Simulation summary

Q: What does GGA-PBE give for the (110) facet of hafnium silicate (space group F-43m) (5.8 Å thick layer)?
A: The E_surf is 1.50 J/m2.